Zr3Pd2Al (P4/mmm), zirconium-site hafnium (next to 4 Al, 4 Pd and 4 Zr), 1/12 substitution by HSE06 → electronic density of states near the Fermi level (within about 0.4 eV) 0.722 states/eV per atom
AgIn2AsTe2 (I-4m2) by BEEF-vdW → theoretical E_gap 0.0 eV
CaMgCu (P31m), neutral vacant copper site (next to 6 Ca and 3 Mg), 27-atom simulation cell by LDA → electronic density of states near the Fermi level (within about 0.4 eV) 0.642 states/eV per atom
HfGeSi2O8(010) surface (Cmm2), 9.5 Å thick by r2SCAN → ionization potential (IP) 7.1 eV
LiVSi2O6 pyroxene(001) surface, 7.4 Å thick by PBEsol → electronic density of states near the Fermi level (within about 0.2 eV) 0.296 states/eV per atom, degree of spin polarisation around E_F 100 %, max. atomic spin moment m_s 2.076 Bohr magnetons
rhombohedral As2Te3, arsenic-site sulfur, 1/14 substitution by PBEsol+D3 (remark: doubtful: it includes the strain energy of another functional's geometry) → substitutional energy 1.2 eV
Hf5Ga(010) surface (Cmmm), 13.1 Å thick by HSE06 → work function 4.0 eV
InAl4P5(100) surface (I-4), 4.4 Å thick by HSE06 → ionization potential (IP) 6.1 eV
Fe2Al(001) surface (I4_1/amd), 5.6 Å thick by LDA → electronic density of states near the Fermi level (within about 0.2 eV) 0.859 states/eV per atom, degree of spin polarisation around E_F -40.56 %, max. atomic spin moment m_s 2.307 Bohr magnetons
Mg2HgZnTe4(11-20) surface (P3m1), 4.5 Å thick by HSEsol → theoretical direct band gap 3.107 eV
InGaZnO4 (R3m), indium-site calcium, 1/4 substitution by PET-OMat-S (machine-learned potential) → substitutional energy -1.5 eV
In3Sb2(10-10) surface (P-3m1), 4.2 Å thick by r2SCAN (remark: doubtful) → electronic density of states near the Fermi level (within about 0.2 eV) 0.668 states/eV per atom
Ga4P3As (P222_1), neutral vacant gallium site (next to 2 As and 2 P), 32-atom host supercell, chemical potentials taken from the elemental phases by PBEsol → formation energy E_f 3.6 eV
Ti2Ta2Co (I4/mmm), neutral Ta-on-Co antisite, 25-atom cell by SOGGA → electronic density of states near the Fermi level (within about 0.4 eV) 1.107 states/eV per atom, cell spin magnetic moment 0.001 Bohr magnetons, max. atomic spin moment m_s 0.000 Bohr magnetons
Pd5Cu2Sb (C2/m) by HSE06 → electronic density of states near the Fermi level (within about 0.4 eV) 0.294 states/eV per atom
HfZr4C4 (I4/m), neutral vacant zirconium site, 36-atom simulation cell by HSE06 → electronic density of states near the Fermi level (within about 0.4 eV) 0.213 states/eV per atom
YZr2Ga(110) surface (Cmcm), 8.3 Å thick by r2SCAN → electronic density of states near the Fermi level (within about 0.2 eV) 1.005 states/eV per atom
Na4MgSi2Se6 (C2), neutral copper in an interstitial position, 26-atom host supercell, chemical potentials taken from the elemental phases by PBEsol → formation energy E_f 2.1 eV
CdZn4Se4Te(010) surface (Imm2), 8.2 Å thick by HSE06 → EA 3.6 eV
ScVCr2O6 (R3) by PBEsol → electronic density of states near the Fermi level (within about 0.4 eV) 0.370 states/eV per atom, degree of spin polarisation around E_F -84.04 %, max. atomic spin moment m_s 2.335 Bohr magnetons
HfCuGaAl (Pmmm), In substituting for Ga, 1 in 8 by rev-vdW-DF2 (remark: doubtful: it includes the strain energy of another functional's geometry) → substitutional energy 0.8 eV
ZrMoSeTe3 (P3m1), tellurium-site iodine (site 3 of 3), 1/12 substitution by HSE06 → electronic density of states near the Fermi level (within about 0.4 eV) 0.277 states/eV per atom
Hf2Se3 (P2_1/m) by PET-MAD-S 1.6 (machine-learned potential) → minimum optical phonon frequency ω_min at the Γ point (imaginary modes negative) 63.56 1/cm
GaAl3PSb3 (R3m) by PBEsol → minimum optical phonon frequency ω_min at the Γ point (imaginary modes negative) 41.40 1/cm
TiN, titanium-site lanthanum, 1/27 substitution by OFR2 (remark: doubtful: it includes the strain energy of another functional's geometry) → substitutional energy 4.3 eV
Ti3VTe8 (R-3m), two-dimensional structure, number of layers: 1 by HSE06+D3(BJ) → theoretical E_gap 0.0 eV
VAlF5 (Immm), (001) surface, 7.6 Å film by PBEsol+U → ionization potential (IP) 7.6 eV
Y4SiGeS2(100) surface (I-4m2), 5.6 Å thick by r2SCAN+SOC → work function 3.5 eV
Hf2RuPdBi2 (I-42d), (010) surface, 9.0 Å film by PBEsol → surface energy 1.5 J/m²
CaCrP2O7 (P-1) by HSE06 (remark: not the ground state) → unit-cell parameter a 6.194 Å, unit-cell edge length b 6.495 Å, unit-cell edge length c 7.220 Å
PtPd4Ag3Au (Imm2) by PBEsol → volume 15 Å³/atom
Be2Hf (P6/mmm), (11-20) surface, 11.3 Å film by PBEsol → surface energy 2.8 J/m²